At the r²SCAN level, Nb4GaC2 (space group Cmcm) shows an electrons per atom (filled shells, Nb 4d) of 4.1, a band centre from the Fermi level (filled shells, Nb 4d) of -3.07 eV, an electrons per atom (filled shells, Ga 4s) of 1.1, a band centre from the Fermi level (filled shells, Ga 4s) of -7.32 eV, an electrons per atom (filled shells, Ga 4p) of 2.3 and a band centre from the Fermi level (filled shells, Ga 4p) of -2.93 eV.

At the r²SCAN level, ScTaRu (space group Cmcm, No. 63) shows an electrons per atom (filled shells, Sc 3d) of 1.8, a band centre from the Fermi level (filled shells, Sc 3d) of -1.95 eV, an electrons per atom (filled shells, Ta 5d) of 4.0, a band centre from the Fermi level (filled shells, Ta 5d) of -2.13 eV, an electrons per atom (filled shells, Ru 4d) of 7.4 and a band centre from the Fermi level (filled shells, Ru 4d) of -2.38 eV.